Computed values

ordered Mg0.4Cd0.6Se0.6Te0.4 (space group R3m) by GGA-PBEsol -> theoretical Eg^dir 0.343 eV